First-principles data

Q: What does r2SCAN give for Pt2ZnAl(100) surface (space group P2_1) (remark: on (100), C next to Pt, O to Al, Pt and Zn)?
A: The energy of dissociatively adsorbed CO2 with adjacent fragments, using the r²SCAN functional is -0.56 eV.

Q: What does r2SCAN give for Mg4Co7P6(111) surface (space group Im-3m) (remark: on (111), C next to Co, O to Co and Mg)?
A: The energy of dissociatively adsorbed CO2 with adjacent fragments, using the r²SCAN functional is -1.34 eV.

Task: estimate the r2SCAN result for In2Te(0001) surface (space group P-3m1) (remark: on (0001), nearest to In).
Answer: energy of dissociatively adsorbed CO2 with adjacent fragments, using the r²SCAN functional 0.68 eV